- SrPbPBr (Pmm2, #25): r²SCAN volume 41.9 Å³/atom
- Sn2GeSiO8 (P2/m), +2.25% biaxial strain in the (001) plane: HSE06@PBE theoretical smallest direct gap 2.620 eV